Calculated properties

formula & space group & functional & result \\
\hline
Nb$_3$Mo$_2$ & No. 69 & PET-OMAD-S (machine-learned potential) & cell volume per atom 17 Å³/atom \\
MgTiCuZn & No. 216 & PET-MAD-S 1.6 (machine-learned potential) & bulk elastic modulus 100 GPa \\